First-principles data

According to r2SCAN with HSE06's shift, amorphous As–S (25 at.% As and 75 at.% S) (remark: a learned potential made the glass; this method failed a lab check: Tauc gap, between like materials) has a calculated Tauc band gap of 2.22 eV.
According to r2SCAN with HSE06's shift, amorphous Hf36La26Si26Ti12 oxide (remark: a learned potential made the glass) has a calculated Tauc band gap of 4.49 eV and a refractive index n at λ = 633 nm of 1.958.